Computed values

When Tm2CdGe2 (P4/mbm) is calculated with r²SCAN, the C_abs/V of a small sphere in water (400–700 nm) is 11 μm²/μm³ and the C_abs/V of a small sphere in water (700–1350 nm) is 5.0 μm²/μm³. When Hf4MnCu (P4/mmm) is calculated with r²SCAN, the C_abs/V of a small sphere in water (400–700 nm) is 15 μm²/μm³ and the C_abs/V of a small sphere in water (700–1350 nm) is 5.2 μm²/μm³. We ran r2SCAN+rVV10 on BaPdAl (P4/nmm) and found that its C_abs/V of a small sphere in water (400–700 nm) is 33 μm²/μm³ and its C_abs/V of a small sphere in water (700–1350 nm) is 4.6 μm²/μm³. When PrZn2 (Imma) is calculated with r²SCAN, the C_abs/V of a small sphere in water (400–700 nm) is 20 μm²/μm³ and the C_abs/V of a small sphere in water (700–1350 nm) is 5.5 μm²/μm³. When orthorhombic Rh7Sn3B2 (#65) is calculated with r²SCAN, the C_abs/V of a small sphere in water (400–700 nm) is 16 μm²/μm³ and the C_abs/V of a small sphere in water (700–1350 nm) is 3.1 μm²/μm³. We ran r²SCAN on tetragonal Y2TiIr4Ge3 (#115) and found that its C_abs/V of a small sphere in water (400–700 nm) is 11 μm²/μm³ and its C_abs/V of a small sphere in water (700–1350 nm) is 6.1 μm²/μm³. When cubic AgPd2Se4 (#227) is calculated with r²SCAN, the C_abs/V of a small sphere in water (400–700 nm) is 18 μm²/μm³ and the C_abs/V of a small sphere in water (700–1350 nm) is 5.8 μm²/μm³. When Sr2AuBi2 (C2/m) is calculated with r2SCAN+rVV10, the C_abs/V of a small sphere in water (400–700 nm) is 13 μm²/μm³ and the C_abs/V of a small sphere in water (700–1350 nm) is 4.9 μm²/μm³. When orthorhombic Sc2PdSe (#63) is calculated with r²SCAN, the C_abs/V of a small sphere in water (400–700 nm) is 18 μm²/μm³ and the C_abs/V of a small sphere in water (700–1350 nm) is 10 μm²/μm³. When cubic MoMnRhSi (#216) is calculated with r²SCAN, the C_abs/V of a small sphere in water (400–700 nm) is 7.6 μm²/μm³ and the C_abs/V of a small sphere in water (700–1350 nm) is 2.1 μm²/μm³. We ran r²SCAN on tetragonal CaTi2Rh2 (#139) and found that its C_abs/V of a small sphere in water (400–700 nm) is 13 μm²/μm³ and its C_abs/V of a small sphere in water (700–1350 nm) is 6.2 μm²/μm³. We ran r²SCAN on SrAlGeF (P4/nmm) and found that its C_abs/V of a small sphere in water (400–700 nm) is 2.0 μm²/μm³ and its C_abs/V of a small sphere in water (700–1350 nm) is 0.48 μm²/μm³. We ran r²SCAN on Zr4ZnIn (C2/m) and found that its C_abs/V of a small sphere in water (400–700 nm) is 13 μm²/μm³ and its C_abs/V of a small sphere in water (700–1350 nm) is 5.5 μm²/μm³. When rhombohedral Ba3Rh6PtB2 (#166) is calculated with r²SCAN, the C_abs/V of a small sphere in water (400–700 nm) is 19 μm²/μm³ and the C_abs/V of a small sphere in water (700–1350 nm) is 5.9 μm²/μm³. We ran r²SCAN on tetragonal Rh2HfGa (#123) and found that its C_abs/V of a small sphere in water (400–700 nm) is 11 μm²/μm³ and its C_abs/V of a small sphere in water (700–1350 nm) is 5.7 μm²/μm³. When rhombohedral Sc4AgInGa2 (#166) is calculated with r²SCAN, the C_abs/V of a small sphere in water (400–700 nm) is 15 μm²/μm³ and the C_abs/V of a small sphere in water (700–1350 nm) is 4.5 μm²/μm³.